Calculated properties

Compound  Space group  System  Theory  Result
ZnCdAl  P4mm  -1% uniaxial strain parallel to [110]  SCAN  D(E) averaged from about 0.2 eV below to about 0.2 eV above E_F 0.255 states/eV per atom; avg. Fermi velocity v_F 10.91 10⁵ m/s
L12 AuCu3  Pm-3m  at 16 GPa  DFT (r2SCAN)  D(E) averaged from about 0.2 eV below to about 0.2 eV above E_F 0.226 states/eV per atom; avg. Fermi velocity v_F 9.438 10⁵ m/s
Cd2SeTe  P4/mmm  at 1.5 GPa  MS2  D(E) averaged from about 0.2 eV below to about 0.2 eV above E_F 0.297 states/eV per atom; avg. Fermi velocity v_F 4.629 10⁵ m/s
HfSnS4  Cmmm  under 0.5 GPa pressure  DFT-PBE  D(E) averaged from about 0.2 eV below to about 0.2 eV above E_F 0.072 states/eV per atom
AuSn8Sb  C222  -  DFT-PBEsol  D(E) averaged from about 0.2 eV below to about 0.2 eV above E_F 0.475 states/eV per atom
GaS  P63/mmc  started as NiAs type  r2SCAN+D3(BJ)  D(E) averaged from about 0.2 eV below to about 0.2 eV above E_F 0.269 states/eV per atom; avg. Fermi velocity v_F 8.726 10⁵ m/s
antimony dioxide  P42/mnm  -  DFT-PBEsol  D(E) averaged from about 0.2 eV below to about 0.2 eV above E_F 0.319 states/eV per atom; ΔE relative to C2/c 182.4 meV per atom
TiAg  Pm-3m  -  DFT (r2SCAN)  D(E) averaged from about 0.2 eV below to about 0.2 eV above E_F 0.710 states/eV per atom; avg. Fermi velocity v_F 3.689 10⁵ m/s; spin polarization ratio near the Fermi energy 4.66 %; largest on-site spin moment 0.715 μ_B